Calculated properties

HSE06 hybrid DFT run on O vacancy in amorphous In–Ga–Zn–O with a cation ratio In:Ga:Zn of 1:3:6, O site with 1 In + 3 Zn neighbours, averaged over 3 sites, E_F = CBM, ½O2 reference (remark: a learned potential made the glass; not checked against measurements) finished: formation energy (charge +2) = 3.23 eV
HISS run on substitutional N at the O site in a-InGaZnO with In:Ga:Zn = 2:1:2, O site, d(O–Ga) = 1.82, 1.85 Å and d(O–Zn) = 1.98 Å in the pristine structure, E_F = E_CBM, chemical potentials from ½N2 and ½O2 (remark: a learned potential made the glass; not checked against measurements, and a related check on crystals missed; one site in one model) finished: formation energy (charge +1) = 5.80 eV, formation energy (charge -1) = 3.73 eV
DD-PBE0 run on interstitial O in amorphous InGaZnO4 (cooled at 270 K/ps), at a site where it rests at charge 0 as a peroxide ion, with O bonded to Ga at 2.05 Å, and O bonded to Zn at 1.98 Å, In at 2.28 Å, In at 2.29 Å, Fermi level at the conduction band minimum, against ½O2 (remark: a learned potential made the glass; not checked against measurements, and a related check on crystals missed; a single hole may be bound too weakly; one site in one model; includes a lasting rearrangement of the glass; a lower form of another sort isn't counted) finished: formation energy (charge -1) = 0.07 eV
optB88-vdW//rev-vdW-DF2 run on CHCHCO on the (0001) surface of ruthenium (remark: the same calculation in rev-vdW-DF2 missed its lab check) finished: formation energy (against CH4(g), H2O(g) and H2(g)) = 2.76 eV
r2SCAN meta-GGA run on an O vacancy near the interface of SiO2 on Si3N4, 0.2 Å into the amorphous Si3N4 from interface 1, at a site bonded to 2 Si, Fermi level at the VBM of amorphous Si3N4, against O2 molecules (remark: one site in one model; the carrier is trapped on other atoms nearby; not checked against measurements) finished: formation energy (charge -1) = 8.03 eV
HSE06 (relaxed in HSE06) run on substitutional Cl at the O site in a-InGaZnO with In:Ga:Zn = 3:1:1, Fermi level at the conduction band edge, reference states ½Cl2 and ½O2, oxygen site with original nearest neighbors Ga (1.83 Å) and In (2.07, 2.20 Å) (remark: a learned potential made the glass; not checked against measurements; one site in one model) finished: formation energy (charge +1) = 1.65 eV
rev-vdW-DF2 run on Sc(cyclo[C(CH2)CHCHCHCH]) adsorbed on Sc/Si-terminated ScSi(010) (axes c < a < b) (remark: this method missed its lab check; the program warned about an electronic state) finished: formation energy (against Sc(s), CH4(g) and H2(g)) = 5.02 eV
RPBE//rev-vdW-DF2 run on CH2CCCHCHCHCC adsorbed on Al/Ir-terminated IrAl(110) (remark: the same calculation in rev-vdW-DF2 missed its lab check) finished: formation energy (against CH4(g) and H2(g)) = 12.38 eV
DD-PBE0 run on substitutional F at the O site in a-InGaZnO with In:Ga:Zn = 4:1:1, O site initially coordinated by four In (2.12, 2.15, 2.17, 2.20 Å), Fermi level at the CBM, chemical potentials from ½F2 and ½O2 (remark: a learned potential made the glass; not checked against measurements; one site in one model) finished: formation energy (charge +1) = -0.65 eV
optB88-vdW//rev-vdW-DF2 run on CH2CHCHC adsorbed on Ni(111) (remark: the same calculation in rev-vdW-DF2 missed its lab check) finished: formation energy (against CH4(g) and H2(g)) = 3.85 eV
rev-vdW-DF2 run on MoO on the (111) surface of molybdenum (remark: this method missed its lab check) finished: formation energy (against Mo(s), H2O(g) and H2(g)) = -1.32 eV
RPBE//rev-vdW-DF2 run on CH2OH adsorbed on Al/Sc-terminated Al3Sc(111) (remark: the same calculation in rev-vdW-DF2 missed its lab check) finished: formation energy (against CH4(g), H2O(g) and H2(g)) = 1.56 eV